{"formula": "tetragonal BaZnPH", "sg": "P4/nmm", "xc": "DFT-r2SCAN", "formation energy [eV atom⁻¹]": -0.78}
{"formula": "orthorhombic TmO(OH)", "sg": "Pmn2₁", "xc": "DFT-HSE06", "remark": "4f levels left out", "calculated E_g (direct) [eV]": 6.44}
{"formula": "tetragonal Cr₂Mn₂Ge₂N", "sg": "I4/mmm", "xc": "the learned potential PET-OMATPES, at its own relaxed structure and not DFT's", "equilibrium volume predicted by a machine-learned interatomic potential [Å³ per atom]": 13.88, "MLIP formation energy (MLIP-relaxed structures) [eV atom⁻¹]": -0.324, "machine-learned force field energy above the hull of competing phases at MLFF-optimised geometries [meV atom⁻¹]": 78}
{"formula": "tetragonal rubidium iodide", "sg": "I4/mmm", "xc": "DFT-PBE", "density [g/cm³]": 2.17, "energy relative to competing phases [meV atom⁻¹]": 50, "cohesive energy per atom [eV atom⁻¹]": 2.51, "experimental value": "RbI (Fm-3m): cohesive energy 2.7 eV per atom; RbI (cubic, Fm-3m): density 3.55 g/cm³ (298 K)"}
{"formula": "monoclinic YScAl₂O₆", "sg": "C2/c", "case": "ISPIN = 1", "xc": "DFT-PBE", "density [g/cm³]": 3.93, "cohesive energy per atom [eV atom⁻¹]": 6.68}
{"formula": "hexagonal Li₂Gd₂GaGe", "sg": "P6̄m2", "xc": "DFT-r2SCAN", "mean atomic volume [Å³ per atom]": 21.1}
{"formula": "tetragonal YAlF₆", "sg": "P4₁22", "xc": "PBE0", "mean atomic volume [Å³ per atom]": 19.4}
{"formula": "LaYCo6Ni4", "sg": "P6/mmm", "xc": "DFT-r2SCAN", "density [g/cm³]": 8.06, "energy relative to competing phases [meV atom⁻¹]": 79, "cohesive energy per atom [eV atom⁻¹]": 4.67, "total density of states (TDOS) at E_F [per eV per atom]": 0.97}